Mg2ZnCdIn2 in P-4m2 was studied in r2SCAN meta-GGA, where its average volume per atom equals 23 Å3/atom. hcp aluminum in #194 (ε_[0001] = +0.8%, uniaxial) was studied in EAM (force field), where its strain energy per atom equals 0.164 meV atom⁻¹ and its stress along the uniaxial loading direction (positive for tension) equals 0.397 GPa. orthorhombic BAl$_{3}$P$_{3}$As in #25 was studied in r2SCAN meta-GGA, where its hole eff. mass (directional harmonic avg.) equals 0.327 m_e. Within HSE06 hybrid DFT, orthorhombic LiAgGeO$_{3}$ in #19 is found to have a ΔE$_{f}$ of -1.4 eV per atom. tetragonal NaMgSbO$_{4}$ in #82 (under an applied pressure of 20 GPa) was studied in DFT (PBEsol), where its theoretical energy gap equals 1.7 eV. tetragonal Y$_{3}$Ir$_{2}$Pd in #123 was studied in MACE-MPA-0 (machine-learned potential), where its G$_{Hill}$ equals 34.12 GPa, its isotropic Young's modulus in the Voigt–Reuss–Hill (VRH) scheme equals 92.90 GPa, its elastic stiffness constant C$_{11}$ equals 145.9 GPa, its elastic stiffness constant C$_{12}$ equals 98.79 GPa, its elastic stiffness constant C$_{13}$ equals 92.87 GPa and its elastic stiffness constant C$_{33}$ equals 145.9 GPa. Within DFT (PBEsol), monoclinic ordered Al$_{0.5}$Ga$_{0.5}$SbO$_{4}$ in #3 (+1% (001) biaxial strain) is found to have a strain energy per atom of 2.287 meV atom⁻¹ and a mean in-plane stress (negative in compression) of 3.476 GPa. Within DFT (PBEsol), orthorhombic PbSiO$_{4}$ in #20 is found to have a theoretical energy gap of 1.4 eV. Pb4At5I3 in Cm was studied in rev-vdW-DF2 (remark: doubtful: it includes the strain energy of another functional's geometry), where its alloy formation enthalpy from the P63mc parent compounds PbAt$_{2}$ and PbI$_{2}$ equals 0.381 meV atom⁻¹. tetragonal Sr$_{2}$FeO$_{2}$F$_{2}$ in #139 (ε_[110] = -2.4%, uniaxial) was studied in r2SCAN meta-GGA, where its average volume per atom equals 15 Å3/atom. Within DFT (PBEsol), trigonal La$_{3}$LuO$_{6}$ in #156 (under an applied pressure of 20 GPa) is found to have a theoretical direct gap E$_{g}$,dir of 3.795 eV. tetragonal LuInOSe$_{2}$ in #129 was studied in DSH, where its theoretical direct gap E$_{g}$,dir equals 1.639 eV. Within DFT (PBEsol), trigonal GaAl$_{2}$NP$_{2}$ in #156 is found to have a G$_{Hill}$ of 51.83 GPa, an isotropic Young's modulus in the Voigt–Reuss–Hill (VRH) scheme of 133.2 GPa, an elastic stiffness constant C$_{11}$ of 172.5 GPa, an elastic stiffness constant C$_{12}$ of 65.00 GPa, an elastic stiffness constant C$_{13}$ of 56.89 GPa and an elastic stiffness constant C$_{33}$ of 231.8 GPa. monoclinic La$_{2}$Ag$_{2}$O$_{5}$ in #12 (-3% (100) biaxial strain) was studied in r2SCAN meta-GGA, where its average DOS within approximately ±0.2 eV of the Fermi level equals 0.273 states/eV per atom and its mean in-plane stress (negative in compression) equals -6.920 GPa. hexagonal LaNiAs in #194 was studied in PBEsol+U, where its average DOS within approximately ±0.2 eV of the Fermi level equals 0.429 states/eV per atom. LiRhS2 in P-3m1 was studied in DFT (PBEsol) (remark: doubtful), where its electron effective mass equals 0.60 m_e.